Ca₃O₇RuV [I4mm] was studied in PBE+U, where its unit-cell parameter a equals 3.871 Å and its length of lattice vector c equals 19.54 Å. When CrO2 (P42/mnm) is measured, the density is 4.9 g/cm³. chromium dioxide [Pnma] (non-spin-polarized) was studied in GGA-PBEsol, where its unit-cell parameter a equals 9.197 Å, its unit-cell parameter b equals 2.655 Å, its length of lattice vector c equals 4.761 Å, its density ρ equals 4.798 g/cc and its mean distance to the closest neighbouring atom equals 1.817 Å. Within AM05, scandium thiophosphate [I-4] is found to have a direction-averaged hole mass m_h (harmonic mean) of 1.589 m_0. Within PBE0, GaAlB2N4 [Cm] is found to have a calculated min. direct gap of 6.104 eV.